| crystal | system | theory | remark | result |
|---|---|---|---|---|
| monoclinic ZrO2(-111) hydroxylated to 4.5 bridged OH groups/nm² | O atom (in HO2; bonded to O, and to 2 Zr of the surface; accepting an H bond from O) of reacted H2O2 (split into HO2 (on Zr) and H (on O)), surface coverage 0.75 nm⁻² | r2SCAN ΔSCF on r2SCAN+rVV10 geometries | not checked against measurements; other products may be lower | initial-state part of the O 1s shift (relative to O bonded to H and O in gaseous H2O2) -0.72 eV |
| clean m-HfO2(-111) | surface O atom (bonded to 2 Hf, and to Cl of the adsorbate; 0.1 Å above the adsorbate-free surface's top heavy atom) beside reacted Cl2 (split into Cl (on O) and Cl (on Hf)), surface coverage 0.76 nm⁻² | r2SCAN ΔSCF on r2SCAN+rVV10 geometries | its lab check passed, but had no case like this; other products may be lower | initial-state part of the O 1s shift (relative to the substrate's own line) 1.63 eV |
| bare Si(100) in the p(2×2) buckled-dimer reconstruction | O atom (in CHO2; bonded to C) of reacted HCOOH (split into CHO2 (on Si) and H (on Si)), surface coverage 0.85 nm⁻² | r2SCAN ΔSCF on r2SCAN+rVV10 geometries | not checked against measurements; other products may be lower | initial-state part of the O 1s shift (relative to O bonded to C in gaseous HCOOH) 0.42 eV |
| bare Ge(100) in the p(2×2) buckled-dimer reconstruction | O atom (bonded to Mo) of intact adsorbed MoO2Cl2, surface coverage 0.78 nm⁻² | r2SCAN ΔSCF on r2SCAN+rVV10 geometries | not checked against measurements | initial-state part of the O 1s shift (relative to O bonded to Mo in gaseous MoO2Cl2) -0.15 eV |
| pristine hexagonal La2O3(0001) | surface O atom (bonded to 3 La, and to Hf of the adsorbate; 0.5 Å above the adsorbate-free surface's top heavy atom) beside the adsorbed product of the step Hf(NMe2)4 → Hf(NMe2)3* + NMe2*, surface coverage 0.83 nm⁻² | r2SCAN ΔSCF on r2SCAN+rVV10 geometries | its lab check passed, but had no case like this; the substrate's O line converged slowly; the product may have lower forms | initial-state part of the O 1s shift (relative to the substrate's own line) 0.10 eV |
| SiO2/Si3N4 | O atom (bonded to 2 Si at 1.59 to 1.63 Å with an angle of 132°; 4.3 Å from the defect's centre; 0.9 Å into the amorphous SiO2 from the interface) at an O vacancy (charge -1; spin moment 1 μB; 2.7 Å into the amorphous SiO2 from the interface) in a stack | PBEsol ΔSCF on HSE06 geometries | atoms' shifts narrowly missed their lab check; one small model of the interface | initial-state part of the O 1s shift (relative to the same atom without the defect) -0.70 eV; final-state (screening) part of the O 1s shift (relative to the same atom without the defect) -0.05 eV |
| clean Rh(111) surface | O atom (in C2CoNO3; bonded to N) of reacted Co(CO)3(NO) (split into C2CoNO3 (on Rh) and CO (on Rh)), surface coverage 1.01 nm⁻² | r2SCAN ΔSCF on r2SCAN+rVV10 geometries | not checked against measurements; other products may be lower | initial-state part of the O 1s shift (relative to O bonded to N in gaseous Co(CO)3(NO), after adding the adsorbate-free surface's work function) 0.07 eV |
| α-cristobalite SiO2(101) with 4.9 Si-CH3 per nm² | O atom (in O3; bonded to O, and to Si of the surface) of reacted O3 (turned into CH3O3 (with CH3 from the slab, on Si)), coverage 0.61 per nm² | r2SCAN ΔSCF on r2SCAN+rVV10 geometries | not checked against measurements; other products may be lower | initial-state part of the O 1s shift (relative to O bonded to O in gaseous O3) -1.99 eV |
| AlN(10-10) (clean surface) | O atom (in CHO2; bonded to C, and to Al of the surface; one of 2 alike) of reacted HCOOH (split into CHO2 (on Al) and H (on N)), surface coverage 1.08 nm⁻² | r2SCAN ΔSCF on r2SCAN+rVV10 geometries | not checked against measurements; other products may be lower | initial-state part of the O 1s shift (relative to O bonded to C in gaseous HCOOH) 1.14 eV |
| (0001) face of wurtzite-structure ZnO after hydroxylation, carrying 5.6 OH bridges per nm² | surface O atom (bonded to H and Zn, and to W of the adsorbate; 0.8 Å above the adsorbate-free surface's top heavy atom) beside the adsorbed product of the step O-H* + WF6 → O-WF5* + HF, surface coverage 0.92 nm⁻² | r2SCAN ΔSCF on r2SCAN+rVV10 geometries | its lab check passed, but had no case like this; the slab has an unscreened polarization field; the slab's own field lowers the top's lines by roughly 0.2 eV against the substrate's; the product may have lower forms | initial-state part of the O 1s shift (relative to the substrate's own line) 0.18 eV |
| surface-hydroxylated (0001) α-Al2O3 (areal density of bridging OH = 15.3 nm⁻²) | O atom (in F4HMoO; bonded to H and Mo; accepting 2 H bonds from O) of the adsorbed product of the step O-MoF5* + H2O → O-MoF4(OH)* + HF (earlier: MoF6 binds at O-H and loses F as HF), surface coverage 0.73 nm⁻² | r2SCAN ΔSCF on r2SCAN+rVV10 geometries | its lab check passed, but had no case like this; the product may have lower forms | initial-state part of the O 1s shift (relative to the substrate's own line) 2.61 eV |
| amorphous SiO2 on amorphous InGaZnO4 | O atom (bonded to 2 In at 1.97 to 2.01 Å and 1 Zn at 1.98 Å; 3.7 Å from the defect's centre; 1.0 Å into the amorphous InGaZnO4 from the interface) at an O vacancy with added H (charge +2; spin moment 1 μB; 1.4 Å into the amorphous InGaZnO4 from the interface) in a stack | PBEsol ΔSCF on HSE06 geometries | atoms' shifts narrowly missed their lab check; one small model of the interface; includes a wider rearrangement of the stack; atoms move off their sites; the passivant doesn't stay bonded at the defect | initial-state part of the O 1s shift (relative to the same atom without the defect) 0.29 eV; final-state (screening) part of the O 1s shift (relative to the same atom without the defect) 0.00 eV |
| model 3 of the SiO2/Si(001) interface | O atom (bonded to 2 Si at 1.62 to 1.64 Å with an angle of 132°; 3.4 Å from the defect's centre; 1.6 Å into the Si from the interface) at a Si dangling bond (backed by three Si, a model of the Pb1 centre) (charge 0; spin moment 1 μB; 1.1 Å into the Si from the interface) in a stack | PBEsol ΔSCF on HSE06 geometries | atoms' shifts narrowly missed their lab check; one small model of the interface | initial-state part of the O 1s shift (relative to the same atom without the defect) 0.01 eV; final-state (screening) part of the O 1s shift (relative to the same atom without the defect) -0.08 eV |
| bare Si0.5Ge0.5(100) slab with surface dimers buckled in a p(2 × 2) pattern | O atom (bonded to H and C) of intact adsorbed acetic acid, surface coverage 0.82 nm⁻² | r2SCAN ΔSCF on r2SCAN+rVV10 geometries | not checked against measurements; one random arrangement of the alloy | initial-state part of the O 1s shift (relative to O bonded to H and C in gaseous AcOH) 1.88 eV |
| SiO2 on Si0.5Ge0.5(001) strained to Si | O atom (bonded to 2 Si at 1.63 to 1.66 Å with an angle of 130°; 3.4 Å from the defect's centre; 0.8 Å into the amorphous SiO2 from the interface) at a Si dangling bond (backed by two Si and one Ge) (charge 0; spin moment 1 μB; 0.8 Å into the Si0.5Ge0.5 from the interface) in a stack | PBEsol ΔSCF on HSE06 geometries | atoms' shifts narrowly missed their lab check; one small model of the interface; the alloy is an ordered stand-in | initial-state part of the O 1s shift (relative to the mean line inside the amorphous SiO2 without the defect) -0.07 eV; final-state (screening) part of the O 1s shift (relative to the mean line inside the amorphous SiO2 without the defect) -1.12 eV |
| surface-hydroxylated bixbyite-structured In2O3(111) bearing 3.4 bridge-bonded OH per nm² | surface O atom (bonded to In, and to Hf of the adsorbate; accepting an H bond from O; 0.7 Å above the adsorbate-free surface's top heavy atom) beside the adsorbed product of the step O-H* + Hf(NEtMe)4 → O-Hf(NEtMe)3* + HNEtMe, surface coverage 0.56 nm⁻² | r2SCAN ΔSCF on r2SCAN+rVV10 geometries | its lab check passed, but had no case like this; the product may have lower forms | initial-state part of the O 1s shift (relative to the substrate's own line) -0.55 eV |